When an arsenic-for-selenium substitution (site 3 of 3) in MoSSe3W in P3m1, trigonal (site fraction 1/12) is calculated with MACE-MPA-0+D3(BJ) (machine-learned potential), the substitution energy E_sub is 1.2 eV.